Calculated properties

With r²SCAN, we obtain for ordered PbSe0.2Te0.8 (C2/m, No. 12) a volume of 34 Å³/atom. Calculations on Au4Ga3 (I4/mmm) (on the lattice of Au4Al3) with PBEsol yield a density of electronic states g(E) within roughly 0.2 eV on either side of the Fermi level of 0.225 states/eV per atom. With rSCAN, we obtain for Sc2NbB6 (P6/mmm) (remark: doubtful: it includes the strain energy of another functional's geometry) a ΔHf of -1.0 eV per atom. With r²SCAN+rVV10, we obtain for ordered Ti3Te0.5Se1.5 (Amm2, No. 38) a ΔHf of -1.0 eV per atom.